single Rh adatom on the Rh_0.75Si_0.25 surface alloy on Rh(111) (alloyed in the top layer only); RPBE (remark: the same calculation in r2SCAN+rVV10 missed its lab check on metal adatoms; the added element's arrangement is assumed); adatom binding energy relative to the free atom (negative = bound): -4.386 eV
single Ru atom adsorbed on Cu(100) at a biaxial strain of −3%; r2SCAN+rVV10 (remark: this method missed its lab check on metal adatoms); adatom binding energy relative to the free atom (negative = bound): -3.815 eV
single Al adatom on θ-TaN(0001), with a full layer of NH in the places of the next N; r2SCAN+rVV10 (remark: this method missed its lab check on metal adatoms; the program warned about an electronic state; the slab's magnetism may be an artefact; an idealized termination); adatom binding energy relative to the free atom (negative = bound): -4.017 eV
Rh_1 on W(211); RPBE (remark: the same calculation in r2SCAN+rVV10 missed its lab check on metal adatoms); adatom binding energy relative to the free atom (negative = bound): -5.818 eV
a single Co adatom on Ru(0001) with Ni in a quarter of its top layer; RPBE (remark: the same calculation in r2SCAN+rVV10 missed its lab check on metal adatoms; the added element's arrangement is assumed); adatom binding energy relative to the free atom (negative = bound): -3.557 eV
Ti_1 on Ag(111); DFT-PBEsol (remark: the same calculation in r2SCAN+rVV10 missed its lab check on metal adatoms); adatom binding energy relative to the free atom (negative = bound): -3.087 eV
single Ru atom adsorbed on the Ta(110) surface at a biaxial tensile strain of 1.5%; r2SCAN+rVV10 (remark: this method missed its lab check on metal adatoms); adatom binding energy relative to the free atom (negative = bound): -6.914 eV
single Cu adatom on monolayer h-BN; r2SCAN+rVV10 (remark: this method missed its lab check on metal adatoms); adatom binding energy relative to the free atom (negative = bound): -0.575 eV
P_1 on Mo(110); RPBE (remark: not checked against measurements); adatom binding energy relative to the free atom (negative = bound): -5.375 eV
a single Ag adatom on Si(100)-(2×1), with one H on each dimer atom; DFT-PBEsol (remark: the same calculation in r2SCAN+rVV10 missed its lab check on metal adatoms; it lies within the top layers, so is no ordinary adatom); adatom binding energy relative to the free atom (negative = bound): -1.508 eV
a single Au adatom on Au(111); r2SCAN+rVV10 (remark: this method missed its lab check on metal adatoms); adatom binding energy relative to the free atom (negative = bound): -2.966 eV
a single Sb adatom on Co(0001); r2SCAN+rVV10 (remark: not checked against measurements; the program warned about an electronic state); adatom binding energy relative to the free atom (negative = bound): -3.981 eV
a single Co adatom on Pd(111); r2SCAN+rVV10 (remark: this method missed its lab check on metal adatoms; the slab's magnetism may be an artefact); adatom binding energy relative to the free atom (negative = bound): -3.776 eV
N_1 on Ti(0001); DFT-PBEsol (remark: not checked against measurements; the program warned about an electronic state); adatom binding energy relative to the free atom (negative = bound): -8.556 eV
a single Mn adatom on bare β-Si3N4(0001); HSE06+D3(BJ)//r2SCAN+rVV10 (remark: the same calculation in r2SCAN+rVV10 missed its lab check on metal adatoms; the surface is metastable, as it has a lower form); adatom binding energy relative to the free atom (negative = bound): -4.155 eV
a single Pt adatom on bare TiN(100); r2SCAN+rVV10 (remark: this method missed its lab check on metal adatoms; the program warned about an electronic state); adatom binding energy relative to the free atom (negative = bound): -4.258 eV